Simulation summary

formula & system & functional & remark & intrinsic activation energy of the surface step, from the adsorbed reactant [eV] \\
\hline
reaction cyclo[C(C(C)(CH2))CH(O)CC(C)CHCH]* → CH2C(C)CCHCHC(C)CCHO* on Ru(0001) & - & r2SCAN+rVV10//rev-vdW-DF2 & the same calculation in rev-vdW-DF2 missed its lab check & 0.47 \\
reaction Cu(CH3N(CH3)CH2C(CH3)O)(dmap)* → Cu(dmap)* + CH3N(CH3)CH2C(CH3)O* on Al-terminated θ-CuAl2(001) & dmap: 1-dimethylamino-2-propoxide & rev-vdW-DF2 & this method missed its lab check; a bond is so stretched that an adsorbate may be little more than its pieces; an earlier saddle may be higher & 0.46 \\
the reaction SiH3OC(CH3)(CHC(CH3)(O))* → acac* + SiH3* on Ir(211) & acac: acetylacetonate & RPBE//rev-vdW-DF2 & a lower, chelated state may have been missed; the path may rise further; the barrier may be far too high, as the path may not begin at the reactant's lowest pose; it probably has a faster way to split; only an estimate, as no saddle converged; a reactant or product has no intact minimum; further bonds break past the saddle & 0.34 \\
I atom transfer from adsorbed SiBr₂I to the Si-terminated NbSi₂(10-12) surface, leaving SiBr₂* & - & optB88-vdW//rev-vdW-DF2 & the same calculation in rev-vdW-DF2 missed its lab check & 0.07 \\